Calculated properties

With harmonic transition-state theory on rev-vdW-DF2, we obtain for the reaction P2* → 2 P* on Ni-terminated δ-Ni2Si(100) (axes b < a < c) (remark: this method missed its lab check on barriers; the surface itself rearranges; the saddle has no imaginary mode on a rigid slab; the barrier may be too low, as DFT didn't follow the whole path) a log10 of the reverse reaction rate per site in s⁻¹ at unit coverages and 300 °C of 5.9.

Calculations on [Pd(H₂O)₄]²⁺ + C₂O₄²⁻ = [Pd(C₂O₄)(H₂O)₂] + 2 H₂O (aqueous) (ligand, in any protonation state: oxalate) with LC-ωPBE-D3(BJ)/SMD//B3LYP-D4 with no outer waters (remark: the same calculation in ωB97M-V/SMD missed its lab check; the method's mean absolute error on like measurements is 8.8 log units) yield a log K for binding at 25 °C of 24.9.

With LDA on PBEsol geometries, we obtain for N atoms dispersed at random in the lattice interstices of Al₃Sc (Pm-3m) (2.9 per 100 lattice sites) a g(E_F), electronic density of states per atom at the Fermi level of 0.35 states/(eV atom).

Calculations on an O atom (bonded to 1 In, 1 Ga and 2 Zn; 3.04 Å from the defect) at an O vacancy holding one H (charge -1; as H on metal; the missing O was bonded to 1 In, 1 Ga and 1 Zn; nearest metals In at 1.9 Å, Ga at 2.1 Å, Zn at 2.1 Å, Ga at 2.8 Å and Ga at 3.2 Å) in a-InGaZnO₄ with r2SCAN (remark: not checked against measurements; a learned potential made the glass; it may ionize in a larger cell; metals trap two of the electrons, and in HSE06 such forms are almost never as stable as charge +1; without the cell's charged background, about 0.2 eV higher per unit of positive charge; with the core hole its sign may differ) yield an initial-state ΔBE(O 1s) vs. the O mean in the defect-free film of 0.15 eV and a change in the atom's initial-state O 1s binding energy on introducing the defect of 0.03 eV.

With PBEsol, we obtain for a periodic stack of TiO₂ and SnO₂ (110) layers sharing one rutile lattice (2 and 1 cation planes in turn, stress-free, space group P2/m, the ideal rutile cell's axes a ≤ b, single domain at 0 K and fixed strain) (remark: the same calculation in r2SCAN+rVV10 missed its lab check; the rutile cell can't hold a distortion that may lower it; undoped rutile TiO2 comes out much too soft) a lowest principal static dielectric constant of 20.4, a second-largest eigenvalue of the total (electronic + ionic) dielectric tensor of 36.2 and a static relative permittivity ε_r (maximum principal value) of 366.

With r²SCAN+rVV10, we obtain for the reaction Si-O + HF → Si-F + H-O of one molecule with one Si-O bond in amorphous porous organosilicate (SiCOH) with a 2:3 molar ratio of methyl groups to silicon (Si₂₇C₁₈O₄₅H₅₄ structural model) (at one 1.62 Å bond picked for a low transition state, with the attacked Si bonded to 3 O and 1 C, and the leaving O to 2 Si at an angle of 136° to the bond) (remark: this method missed its lab check on reaction energies; the glass is a bond-switching model) a net reaction energy E_rxn (reference: molecule in vacuum and empty glass matrix, negative values favorable) of -0.25 eV.

Calculations on Si–N bond cleavage by aqueous H₂PO₄⁻ in the silicon nitride cluster model Si(NHSiH₃)₂F-NHSiH₃ (3 further explicit waters, etchant at 1 mol/L, associative path) with LC-ωPBE-D3(BJ)/SMD//B3LYP-D4 (remark: this method missed its lab check) yield a Gibbs energy change ΔG for forming the prereaction complex from the separated reactants at 25 °C of 17.1 kJ mol⁻¹, an activation free energy from the separated reactants to the first transition state (Si–O bond formation) at 25 °C of 37.2 kJ mol⁻¹, a free energy of intermediate 1 (adduct) at 25 °C with respect to the separated reactants of 17.0 kJ mol⁻¹, a Gibbs free energy of the second transition state (H transfer) relative to the separated reactants at 25 °C of 26.0 kJ mol⁻¹, a relative free energy at 25 °C of the adduct formed as the second intermediate, with the sum of the isolated reactants set to zero of -1.6 kJ mol⁻¹ and a relative Gibbs energy of TS3 (Si-N scission, 25 °C, separated reactants = 0) of 3.6 kJ mol⁻¹.

Calculations on the dissociation of COCl₂ into CCl₂ and O in the gas phase with CCSD(T)//ωB97X-D3(BJ) (remark: not checked against measurements) yield a BDE(0 K) of 7.09 eV.

Calculations on the reaction SiI3CH3* → SiI2CH3* + I* on Si-terminated TiSi(210) (axes b < c < a) with r²SCAN+rVV10//rev-vdW-DF2 (remark: the same calculation in rev-vdW-DF2 missed its lab check; the saddle is mainly another motion than the bond's breaking) yield a transition-state energy referenced to the vapor-phase reactant of -1.86 eV.

Calculations on the gas-phase dissociative electron attachment e⁻ + BMeCl2 → BCl2 + CH3⁻ with CCSD(T)//ωB97X-D3(BJ) (remark: not checked against measurements) yield a reaction threshold energy from thermochemistry at 0 K of 4.44 eV.

Calculations on H2 adsorbed on Si(100)-(2×1), with one H on each dimer atom, carrying the product of MoO2Br2 → MoOBr2(H)* + O* (with what it took from the surface in brackets) (1.18 nm² cell, gas at 10 Pa) with transition-state theory on optB88-vdW//r²SCAN+rVV10 (remark: not checked against measurements) yield a lg θ_eq for molecular adsorption at 250 °C, with no reactions considered of -7.0.

Calculations on Bi on Al's site in sapphire (Al2O3) (charge -2, atom: O with 3 Al at 1.81 to 1.91 Å, 1 Bi at 2.15 Å and 1 O at 2.28 Å, 2.2 Å from the defect) with r²SCAN ΔSCF (remark: such values missed their lab check) yield a change in oxygen 1s binding energy from its perfect-crystal value of -1.50 eV, an initial-state component of the oxygen 1s XPS chemical shift, referenced to the defect-free host of -1.09 eV and a final-state contribution to the O 1s core-level shift relative to the perfect crystal of -0.41 eV.

With optB88-vdW//r²SCAN+rVV10, we obtain for the reaction [C4H10N]* + Ru(tmm)(CO)3 → [C4H10N]Ru(tmm)(CO)2* + CO (Ru(tmm)(CO)3 = tricarbonyl(trimethylenemethane)ruthenium) at a full inhibitor layer of butylamine (bound by BuNH2 → C4H10N* + ½ H2; 5.6 per nm²) on bare TiN(100) (1.78 nm² cell) (remark: not checked against measurements; from a constrained structure, not a true saddle) an E_TS − E(separated reactants) of 3.51 eV.

Calculations on acid hydrolysis of the Si–N bond in the silicon nitride cluster model Si(NHSiH₃)(NH₂)₂-NH₂ by H₃O⁺ in aqueous solution (3 further explicit waters, etchant at 1 mol/L, associative path) with r²SCAN-D4/SMD//B3LYP-D4 (remark: this method missed its lab check; in ωB97M-V/SMD it lies below a neighboring minimum, so is no barrier from that side) yield a Gibbs free energy of the second transition state (H transfer) relative to the separated reactants at 25 °C of -23.9 kJ mol⁻¹ and a Gibbs energy ΔG of transition state 3 (involving 2 hydrogen transfers) at 25 °C referenced to the reactants at infinite separation of -19.4 kJ mol⁻¹.

With ωB97M-V without VV10//ωB97X-D3(BJ), we obtain for gaseous GeCl4(NH3) (name: amminetetrachlorogermanium) (remark: not checked against measurements) a rotationally averaged electronic polarisability in the static limit of 14.7 Å3.

Calculations on TiI₃* → TiI₂* + I* on the Si/Ti-terminated C54-TiSi₂(131) surface (lattice parameters a < b < c) with optB88-vdW//rev-vdW-DF2 (remark: the same calculation in rev-vdW-DF2 missed its lab check) yield a reaction barrier measured from the adsorbed reactant of 0.14 eV.

Calculations on interstitial Ir in amorphous HfO₂ (charge +1, Fermi level at mid-gap, mean over cells' lowest sites) with r2SCAN (remark: not checked against measurements; a learned potential made the glass; the glass settled further in some cells) yield a formation energy in the Ir-rich limit (bulk Ir reference) of 2.74 eV and a solution energy relative to a free iridium atom of -4.37 eV.

Calculations on the reaction W(CO)6 → W(CO)5* + CO* (dissociative adsorption) on unpassivated W(110) surface (1.13 nm² cell) with r²SCAN+rVV10 (remark: the saddle covers only a later part of the step) yield a Bader charge on the reacting C atom in the transition state of -0.38 e.

Calculations on a capacitor stack at 0 V (film: wurtzite AlN (0001), both electrodes: N-terminated MoN (0001)) (8 cation planes thick, NiAs-type MoN strained to fit the film, abrupt single-domain model) with r²SCAN+rVV10 (remark: not checked against measurements; an electrode reconstructed) yield an out-of-plane polarization ratio P_mid-film/P_bulk of 102 %.

With PBEsol, we obtain for a (111) superlattice of perovskite SrTiO3 and SrZrO3 (1 and 3 cation planes in turn, stress-free, space group P21/c, pseudocubic axes a ≤ b ≤ c) (remark: the same calculation in r2SCAN+rVV10 missed its lab check; omits the quantum motion that keeps real SrTiO3 non-polar) a soft-mode frequency along the a axis of 113 1/cm, a soft-mode frequency (E ∥ b) of 97 1/cm, a frequency of the c-polarised soft phonon of 97 1/cm, an a-axis soft-mode contribution normalized to the a-axis ionic dielectric constant of 0.32, a soft-mode share of the b-axis lattice permittivity of 0.10 and a soft-mode fraction of the ionic dielectric tensor component ε_ion,cc of 0.10.

With r2SCAN, we obtain for Mn at the symmetric [1-210] tilt grain boundary with (10-11) boundary plane in hcp Ru (substituting for Ru 1.9 Å from the boundary plane, one solute atom per 0.66 nm²) (remark: this method missed its lab check) a segregation energy relative to a substitutional site in bulk Ru (negative = favorable segregation) of -0.08 eV.

With r2SCAN, we obtain for a Ga atom (bonded to 4 O at 1.79 to 1.87 Å) in amorphous In-Ga-Zn oxide (In:Ga:Zn = 1:4:1) (defect-free, quenched sample 2) (remark: such values missed their lab check; a learned potential made the glass; the sign means little, as η is near 1) a nuclear quadrupole coupling constant C_Q of ⁷¹Ga of -15.3 MHz and a η (EFG) of 0.91.

Calculations on Pca2₁ Hf₀.₅Zr₀.₅O₂ with 3.12% Ca on cation sites, compensated by vacancies on 1.56% of O sites ((111) film at 0% biaxial strain, one quasi-random Zr16Hf15CaO63 cell) with r²SCAN+rVV10 yield a mean Z* of Ca of 2.54 e, a mean Z* of Hf of 5.22 e, a mean Z* of Zr of 5.30 e and a mean Z* of O of -2.63 e.

Calculations on a free-standing (112) nanofilm (thickness 1.74 nm) of TaP (I4₁md) (16 atomic layers, unlike faces with the top one Ta-terminated, 300 K, current along [11-1]) with r2SCAN (remark: not checked against measurements; magnetic here, unlike the bulk, perhaps spuriously; functionals differ widely on its moments) yield a width-normalized ballistic conductance at ΔE_F = -0.2 eV of 2.60 G₀/nm, a width-normalized ballistic conductance at ΔE_F = -0.1 eV of 2.70 G₀/nm, a width-normalized ballistic conductance at ΔE_F = +0.1 eV of 3.40 G₀/nm and a width-normalized ballistic conductance at ΔE_F = +0.2 eV of 3.48 G₀/nm.